{"compound": "BaSrZr2O6", "space_group": "Imm2", "method": "LDA", "remark": "doubtful", "hole conductivity effective mass (directional harmonic mean) [m0]": 2.381}
{"compound": "WSSe", "space_group": "Cm", "system": "two-dimensional structure, number of layers: 2", "method": "GGA-PBE", "hole conductivity effective mass (directional harmonic mean) [m0]": 0.844}
{"compound": "WMoSe2Te2", "space_group": "Pm", "method": "LDA", "hole conductivity effective mass (directional harmonic mean) [m0]": 1.105}
{"compound": "CdHgZn2S4", "space_group": "Cm", "method": "GGA-PBE", "hole conductivity effective mass (directional harmonic mean) [m0]": 0.361}
{"compound": "ScAl2InN4", "space_group": "Cmmm", "method": "optB88-vdW", "remark": "doubtful", "hole conductivity effective mass (directional harmonic mean) [m0]": 0.532}
{"compound": "BaPbS2", "space_group": "R-3m", "method": "GLLB-SC", "remark": "doubtful", "hole conductivity effective mass (directional harmonic mean) [m0]": 0.625}
{"compound": "germanium monoxide (GeO)", "space_group": "P4/nmm", "system": "two-dimensional structure, number of layers: 3", "method": "r2SCAN+rVV10", "hole conductivity effective mass (directional harmonic mean) [m0]": 1.625}
{"compound": "Ce3ZrO8", "space_group": "Pm-3m", "method": "RPBE", "hole conductivity effective mass (directional harmonic mean) [m0]": 2.376}
{"compound": "BiSbSTe2", "space_group": "Cm", "method": "r2SCAN+rVV10", "hole conductivity effective mass (directional harmonic mean) [m0]": 0.512}
{"compound": "Ge2SSe", "space_group": "Pm", "system": "two-dimensional structure, 1-layer-thick film", "method": "rev-vdW-DF2", "hole conductivity effective mass (directional harmonic mean) [m0]": 0.293}
{"compound": "Ba3PbS2O10", "space_group": "Cm", "method": "GGA-PBEsol", "hole conductivity effective mass (directional harmonic mean) [m0]": 2.331}
{"compound": "SrCaTiSnO6", "space_group": "I-4", "method": "GGA-PBEsol", "remark": "doubtful", "hole conductivity effective mass (directional harmonic mean) [m0]": 2.181}
{"compound": "KNaLa2Ti4O12", "space_group": "Imm2", "method": "RPBE", "remark": "doubtful", "hole conductivity effective mass (directional harmonic mean) [m0]": 1.302}
{"compound": "Al4AsP3", "space_group": "P-43m", "method": "GGA-PBEsol", "hole conductivity effective mass (directional harmonic mean) [m0]": 0.312, "isotropic shear modulus μ (Hill approximation) [GPa]": 44.12, "Young's modulus (Voigt–Reuss–Hill average) [GPa]": 112.5, "highest Γ-point phonon frequency of the simulation cell [1/cm]": 423.1, "formation energy referenced to the F-43m phases of AlAs and AlP [meV per atom]": 4.955, "Poisson's ratio (Hill)": 0.275}
{"compound": "Mg2GeSiN4", "space_group": "Pc", "method": "GLLB-SC", "hole conductivity effective mass (directional harmonic mean) [m0]": 2.054}
{"compound": "Cs3RbF4", "space_group": "Pm-3m", "method": "r²SCAN", "hole conductivity effective mass (directional harmonic mean) [m0]": 1.883, "isotropic shear modulus μ (Hill approximation) [GPa]": 11.18, "Young's modulus (Voigt–Reuss–Hill average) [GPa]": 29.42, "highest Γ-point phonon frequency of the simulation cell [1/cm]": 152.5, "formation energy referenced to the Fm-3m phases of RbF and CsF [meV per atom]": 12.31, "Poisson's ratio (Hill)": 0.315}
{"compound": "AlGaCl6", "space_group": "C2", "system": "two-dimensional structure, 1-layer-thick film", "method": "LDA", "remark": "doubtful", "hole conductivity effective mass (directional harmonic mean) [m0]": 1.042}
{"compound": "Cd3WN4", "space_group": "Pmn2_1", "method": "r²SCAN", "remark": "doubtful", "hole conductivity effective mass (directional harmonic mean) [m0]": 1.315}
{"compound": "GaB3P4", "space_group": "P-43m", "method": "LDA", "hole conductivity effective mass (directional harmonic mean) [m0]": 0.241}
{"compound": "AlBN2", "space_group": "Cm", "method": "SCAN", "remark": "doubtful", "hole conductivity effective mass (directional harmonic mean) [m0]": 0.942}
{"compound": "yttrium niobate (YNbO4)", "space_group": "P2_1", "method": "GGA-PBE", "hole conductivity effective mass (directional harmonic mean) [m0]": 1.957, "isotropic shear modulus μ (Hill approximation) [GPa]": 70.65, "Young's modulus (Voigt–Reuss–Hill average) [GPa]": 180.3}
{"compound": "InGa5P3As3", "space_group": "Cm", "method": "GGA-PBEsol", "hole conductivity effective mass (directional harmonic mean) [m0]": 0.148, "formation energy referenced to the Cm phases of In2PAs and Ga2PAs [meV per atom]": 13.67}
{"compound": "HfGeSi4N8", "space_group": "I-4", "method": "SCAN", "remark": "doubtful", "hole conductivity effective mass (directional harmonic mean) [m0]": 2.391}
{"compound": "ZrTi3S4O4", "space_group": "Cm", "method": "revPBE", "hole conductivity effective mass (directional harmonic mean) [m0]": 2.250}
{"compound": "CuAlHf2O6", "space_group": "R3", "method": "GGA-PBE", "remark": "doubtful", "hole conductivity effective mass (directional harmonic mean) [m0]": 4.356}
{"compound": "Zr2GeSi3N8", "space_group": "R-3m", "method": "revPBE", "hole conductivity effective mass (directional harmonic mean) [m0]": 1.094, "formation energy referenced to the R-3m phases of Ge3Si3N8 and Zr3Si3N8 [meV per atom]": 40.21}
{"compound": "Cu3BrI2", "space_group": "Imm2", "method": "GGA-PBE", "hole conductivity effective mass (directional harmonic mean) [m0]": 0.456, "isotropic shear modulus μ (Hill approximation) [GPa]": 14.10, "Young's modulus (Voigt–Reuss–Hill average) [GPa]": 37.82, "Poisson's ratio (Hill)": 0.341, "isotropic aggregate V_P [km s⁻¹]": 3.271}
{"compound": "CoIrCl6", "space_group": "C2", "method": "LDA", "hole conductivity effective mass (directional harmonic mean) [m0]": 1.912}
{"compound": "HfZrO4", "space_group": "C2/m", "system": "sheet, 1 layer", "method": "rev-vdW-DF2", "remark": "doubtful", "hole conductivity effective mass (directional harmonic mean) [m0]": 1.835}
{"compound": "Al4As3P", "space_group": "P-43m", "method": "rSCAN", "hole conductivity effective mass (directional harmonic mean) [m0]": 0.277}
{"compound": "Cs2TiBrICl4", "space_group": "I4mm", "method": "optB88-vdW", "hole conductivity effective mass (directional harmonic mean) [m0]": 0.943, "formation energy referenced to the I4mm phases of Cs2TiBrI5 and Cs2TiBrCl5 [meV per atom]": 7.600}
{"compound": "BaSrNF", "space_group": "R3m", "method": "GGA-PBE", "remark": "doubtful", "hole conductivity effective mass (directional harmonic mean) [m0]": 3.752}